Computed values

Q: What does r²SCAN give for tetragonal Ni₂VMg in P4/mmm?
A: The mean Bader charge on magnesium atoms is 1.55 e, the mean Bader charge on vanadium atoms is 1.04 e and the mean Bader charge on nickel atoms is -1.29 e.

Task: estimate the r²SCAN result for NaBeN in Cmce.
Answer: mean Bader charge on sodium atoms 0.82 e, mean Bader charge on beryllium atoms 1.68 e and mean Bader charge on nitrogen atoms -2.51 e

Q: What does r²SCAN give for tetragonal Ga₄RuCo₂ in I4/mmm?
A: The mean Bader charge on cobalt atoms is -0.31 e, the mean Bader charge on ruthenium atoms is -0.79 e and the mean Bader charge on gallium atoms is 0.35 e.

Task: estimate the r²SCAN result for monoclinic SnAlSr₂ in P2₁/m.
Answer: mean Bader charge on strontium atoms 1.33 e, mean Bader charge on aluminum atoms -0.62 e and mean Bader charge on tin atoms -2.03 e

Q: What does r2SCAN+U give for NiSb2O4 in P42/mbc?
A: The mean Bader charge on nickel atoms is 1.36 e, the mean Bader charge on antimony atoms is 1.90 e and the mean Bader charge on oxygen atoms is -1.29 e.

Q: What does r²SCAN give for tetragonal Ga₄Pd₈Ca in I4/mmm?
A: The mean Bader charge on calcium atoms is 1.44 e, the mean Bader charge on palladium atoms is -0.42 e and the mean Bader charge on gallium atoms is 0.48 e.

Task: estimate the r²SCAN result for tetragonal Fe₈Cr₄Y in I4/mmm.
Answer: mean Bader charge on yttrium atoms 1.67 e, mean Bader charge on chromium atoms 0.31 e and mean Bader charge on iron atoms -0.36 e

Q: What does r2SCAN+rVV10 give for monoclinic ZnCaTlBr₅ in C2/c?
A: The mean Bader charge on thallium atoms is 0.73 e, the mean Bader charge on calcium atoms is 1.56 e, the mean Bader charge on zinc atoms is 1.04 e and the mean Bader charge on bromine atoms is -0.67 e.

Q: What does r²SCAN give for orthorhombic Sn₄Ga₄Ba₃ in Immm?
A: The mean Bader charge on barium atoms is 1.24 e, the mean Bader charge on gallium atoms is -0.37 e and the mean Bader charge on tin atoms is -0.56 e.

Q: What does r2SCAN+rVV10 give for tetragonal PtBaCl₄ in I-4m2?
A: The mean Bader charge on barium atoms is 1.62 e, the mean Bader charge on platinum atoms is 0.57 e and the mean Bader charge on chlorine atoms is -0.55 e.

Q: What does r²SCAN give for orthorhombic AgRb₂CsF₄ in Cmcm?
A: The mean Bader charge on cesium atoms is 0.90 e, the mean Bader charge on rubidium atoms is 0.88 e, the mean Bader charge on silver atoms is 0.69 e and the mean Bader charge on fluorine atoms is -0.84 e.

Task: estimate the r²SCAN result for Ti2MnIr2CuAl2 in P-4m2.
Answer: mean Bader charge on titanium atoms 1.47 e, mean Bader charge on manganese atoms -0.44 e, mean Bader charge on iridium atoms -2.91 e, mean Bader charge on copper atoms -0.55 e and mean Bader charge on aluminum atoms 1.93 e

Q: What does r²SCAN give for cubic InZnPdSc in F-43m?
A: The mean Bader charge on scandium atoms is 1.52 e, the mean Bader charge on palladium atoms is -1.20 e, the mean Bader charge on zinc atoms is -0.36 e and the mean Bader charge on indium atoms is 0.04 e.

Q: What does r²SCAN give for monoclinic GaRh₆Co in C2/m?
A: The mean Bader charge on cobalt atoms is 0.47 e, the mean Bader charge on rhodium atoms is -0.19 e and the mean Bader charge on gallium atoms is 0.65 e.

Q: What does r2SCAN+rVV10 give for Ruddlesden–Popper SnCs₂I₂Cl₂ in I4/mmm?
A: The mean Bader charge on cesium atoms is 0.85 e, the mean Bader charge on tin atoms is 1.20 e, the mean Bader charge on iodine atoms is -0.70 e and the mean Bader charge on chlorine atoms is -0.75 e.

Q: What does r²SCAN give for orthorhombic V₃Ag₂TeS₆ in Amm2?
A: The mean Bader charge on silver atoms is 0.35 e, the mean Bader charge on vanadium atoms is 1.45 e, the mean Bader charge on tellurium atoms is 0.12 e and the mean Bader charge on sulfur atoms is -0.86 e.

Q: What does r²SCAN give for monoclinic HfAg₂S₃ in C2/m?
A: The mean Bader charge on silver atoms is 0.52 e, the mean Bader charge on hafnium atoms is 2.28 e and the mean Bader charge on sulfur atoms is -1.11 e.

Q: What does r²SCAN give for tetragonal Ru₂VTa₃ in P4/mmm?
A: The mean Bader charge on tantalum atoms is 0.72 e, the mean Bader charge on vanadium atoms is 0.36 e and the mean Bader charge on ruthenium atoms is -1.26 e.

Task: estimate the r²SCAN result for LaPd4B in P6/mmm.
Answer: mean Bader charge on lanthanum atoms 1.63 e, mean Bader charge on palladium atoms -0.43 e and mean Bader charge on boron atoms 0.07 e

Task: estimate the r²SCAN result for hexagonal Zn₂Ca in P6/mmm.
Answer: mean Bader charge on calcium atoms 1.37 e and mean Bader charge on zinc atoms -0.69 e

Q: What does r²SCAN give for Zr5Ru4Ir in P4/mmm?
A: The mean Bader charge on zirconium atoms is 1.58 e, the mean Bader charge on ruthenium atoms is -1.53 e and the mean Bader charge on iridium atoms is -1.79 e.

Task: estimate the r²SCAN result for orthorhombic AlAg₃La₂ in Fmmm.
Answer: mean Bader charge on lanthanum atoms 1.41 e, mean Bader charge on silver atoms -0.98 e and mean Bader charge on aluminum atoms 0.10 e

Task: estimate the r²SCAN result for monoclinic PuCe₂Na₃S₆ in C2/m.
Answer: mean Bader charge on sodium atoms 0.87 e, mean Bader charge on cerium atoms 1.87 e, mean Bader charge on plutonium atoms 1.83 e and mean Bader charge on sulfur atoms -1.36 e

Q: What does r²SCAN give for cubic SnAuTm in F-43m?
A: The mean Bader charge on thulium atoms is 1.70 e, the mean Bader charge on gold atoms is -1.57 e and the mean Bader charge on tin atoms is -0.13 e.